Simulation summary

At the DFT (r2SCAN) level, the (11-20) surface plane of molybdenum ruthenium germanide (MoRuGe) (P-6m2, No. 187) (film thickness 6.3 Å) shows an avg. NN distance r_NN of 2.525 Å, an extent of the slab's atomic coordinates along the surface normal of 4.823 Å and a minimum atomic pair distance r_min of 2.395 Å. According to TM, iron incorporated on the platinum sublattice (Fe_Pt) (next to 12 Pt) in Mg-Pt compound MgPt7 (Fm-3m, No. 225) (doped with 14.3% iron) has an electronic DOS in a window of about ±0.4 eV centered on the Fermi energy of 0.812 states/eV per atom, a near-E_F spin polarization of -8.36 %, a total magnetic moment per cell of 4.359 Bohr magnetons and a maximum local spin moment of 3.322 Bohr magnetons. At the DFT (r2SCAN) level, a (110)-oriented chalcopyrite zinc tin nitride surface (I-42d, No. 122) (film thickness 8.4 Å) shows a theoretical lowest direct band-gap energy E_dir of 0.684 eV. According to r²SCAN+D3(BJ)-ATM, vanadium ruthenium germanide (VRu4Ge3) (I4/mmm, No. 139) (remark: doubtful) has a near-E_F spin polarization of 60.14 %. According to PBEsol+DMFT, Rh substituting for Ga in TlSe-type InGaTe2 (I4/mcm) (1 in 8) has a largest paramagnetic-state d-shell local moment at long times of 0.106 Bohr magnetons and a maximum equal-time d-shell moment of 1.083 Bohr magnetons. According to DFT-LDA, Se substituting for P in BaPd2PSb (Fmmm) (1 in 6) (remark: doubtful: it includes the strain energy of another functional's geometry) has a substitutional energy of -0.38 eV. At the rVV10 level, AlB5N6 (P-62m, No. 189) (remark: doubtful: the cell and its end members may not have kept one structure) shows an enthalpy of mixing ΔH_mix from the P-6m2 end members BN and AlN of 155.1 meV atom⁻¹. According to hybrid DFT (HSE06), a neutral aluminum vacancy (V_Al) in magnesium platinum aluminum silicide (Mg2Pt4AlSi3) (P-4m2, No. 115) (40-atom supercell, elemental reference states) (remark: doubtful: it includes the strain energy of another functional's geometry) has a formation energy of 1.64 eV. At the DFT (PBEsol) level, the (11-20) surface plane of Co-Pd-Ni compound CoPdNi3 (R3m, No. 160) (film thickness 3.8 Å) shows an electronic DOS in a window of about ±0.2 eV centered on the Fermi energy of 1.565 states/eV per atom and a maximum local spin moment of 1.996 Bohr magnetons. At the SOGGA11 level, a neutral Cu vacancy in BaSr2Cu (R3m) (28-atom cell) shows an electronic DOS in a window of about ±0.4 eV centered on the Fermi energy of 1.154 states/eV per atom. According to hybrid DFT (HSE06), the (100) surface plane of Fe-Co compound Fe5Co3 (I4/mmm, No. 139) (film thickness 4.0 Å) has a theoretical band gap of 0.00 eV. At the DFT (PBEsol) level, CaCu2SiSe4 (I222, No. 23) shows a formation energy of -0.65 eV/atom. According to DFT (PBEsol), the V-Fe-Ga compound V4Fe5Ga (P4/mmm, No. 123) has an average volume per atom of 11.4 Å^3/atom. At the r²SCAN+D3(BJ) level, a neutral carbon vacancy (V_C) (site 2 of 2) in Zr5C4N (C2/m, No. 12) (calculated in a cell of 30 atoms) shows an electronic DOS in a window of about ±0.4 eV centered on the Fermi energy of 0.210 states/eV per atom. According to MACE-MPA-0 (machine-learned potential), Sr2CaAsPO8 (R3m, No. 160) has a formation energy of -2.72 eV/atom. At the hybrid DFT (HSE06) level, the (100) surface of Fe4Co3 (I4/mmm) (7.0 Å film) (remark: doubtful: the cells may be in different spin or electronic states, so their differences needn't come from the stated change) shows a total magnetic moment per atom of 2.61 Bohr magnetons per atom.